Calculated properties

1. 2H-decorated Si vacancy near the HfO2/Si(001) interface, 3.1 Å below the upper HfO2/Si(001) interface (interface 1), in the Si: r2SCAN (remark: one site in one model; includes a wider rearrangement of the stack; its rebonding leaves an atom further out short of a bond; the passivant doesn't stay bonded at the defect; its depth differs with its charge; not checked against measurements) binding energy (positive if bound) relative to 2 free H atoms (charge +2 before and after) 3.82 eV
2. O vacancy decorated with 2 H atoms in the interfacial region of Al2O3 on Al0.25Ga0.75N(0001), interface 1 between Al0.25Ga0.75N (Ga face, (0001)) and amorphous Al2O3, 0.8 Å into the Al2O3: r2SCAN (remark: one site in one model; the passivant doesn't stay bonded at the defect; not checked against measurements) binding energy (positive if bound) relative to 2 free H atoms (charge +1 before and after) 3.80 eV
3. an O vacancy with added 2 H near the interface of amorphous SiO2 on amorphous InGaZnO4, 5.6 Å into the amorphous SiO2 from interface 2: r2SCAN (remark: one site in one model; the passivant doesn't stay bonded at the defect; includes a wider rearrangement of the stack; an unsure charge correction; its depth differs with its charge; not checked against measurements) binding energy (positive if bound) relative to 2 free H atoms (Fermi level at the VBM of amorphous InGaZnO4) 9.43 eV, binding energy (positive if bound) relative to 2 free H atoms (Fermi level at mid-gap of amorphous InGaZnO4) 7.92 eV, binding energy (positive if bound) relative to 2 free H atoms (Fermi level at the CBM of amorphous InGaZnO4) 6.11 eV
4. defect complex V_O + 2 H near the heterointerface of an amorphous Al2O3 film on amorphous SiO2, 5.2 Å into the a-Al2O3 from interface 1: r2SCAN (remark: one site in one model; a nearby site is lower; a lower state of another sort isn't counted; includes a wider rearrangement of the stack; a lower structure may be missing; the passivant doesn't stay bonded at the defect; an unsure charge correction; not checked against measurements) binding energy (positive if bound) relative to 2 free H atoms (Fermi level at the VBM of amorphous Al2O3) 8.50 eV
5. a Si vacancy with added 2 H near the interface of SiO2 on the polar faces of 4H-SiC, 0.7 Å into the 4H-SiC from interface 1, the Si face, (0001), of 4H-SiC against SiO2: HSE06 (remark: one site in one model; the defect moves or rebonds away from this site; includes a wider rearrangement of the stack; the passivant doesn't stay bonded at the defect; its depth differs with its charge; not checked against measurements) binding energy (positive if bound) relative to 2 free H atoms (charge +2 before and after) 2.85 eV, binding energy (positive if bound) relative to 2 free H atoms (Fermi level at the VBM of 4H-SiC) 4.51 eV
6. an N vacancy with added 2 H near the interface of Si3N4 on the polar faces of GaN, 1.5 Å into the amorphous Si3N4 from interface 1, the Ga face, (0001), of GaN against Si3N4: r2SCAN (remark: one site in one model; the defect moves or rebonds away from this site; its rebonding leaves an atom further out short of a bond; not checked against measurements) binding energy (positive if bound) relative to 2 free H atoms (charge 0 before and after) 5.12 eV
7. complex of one nitrogen vacancy and 2 hydrogen atoms near the interface of Si3N4 on the polar surfaces of Al0.25Ga0.75N, site in Al0.25Ga0.75N, distance to interface 1 = 1.4 Å, Al0.25Ga0.75N(0001) metal face next to Si3N4: HISS (remark: one site in one model; its depth differs with its charge; not checked against measurements) binding energy (positive if bound) relative to 2 free H atoms (charge +1 before and after) 4.27 eV, binding energy (positive if bound) relative to 2 free H atoms (charge 0 before and after) 3.81 eV
8. O vacancy decorated with 2 H atoms in the interfacial region of orthorhombic Hf0.5Zr0.5O2(100) on amorphous Al2O3, 0.7 Å into the a-Al2O3 from interface 1: HISS (remark: one site in one model; not checked against measurements) binding energy (positive if bound) relative to 2 free H atoms (charge +1 before and after) 3.96 eV, binding energy (positive if bound) relative to 2 free H atoms (charge 0 before and after) 6.28 eV, binding energy (positive if bound) relative to 2 free H atoms (Fermi level at the CBM of orthorhombic Hf0.5Zr0.5O2) 6.28 eV
9. O vacancy with added 2 H near the interface of SiO2 on Si0.75Ge0.25(110) strained to Si, 0.3 Å into the a-SiO2 from interface 1: r2SCAN (remark: one site in one model; not checked against measurements) binding energy (positive if bound) relative to 2 free H atoms (charge 0 before and after) 5.28 eV, binding energy (positive if bound) relative to 2 free H atoms (Fermi level at the VBM of Si0.75Ge0.25) 5.28 eV, binding energy (positive if bound) relative to 2 free H atoms (Fermi level at mid-gap of Si0.75Ge0.25) 5.28 eV, binding energy (positive if bound) relative to 2 free H atoms (Fermi level at the CBM of Si0.75Ge0.25) 5.28 eV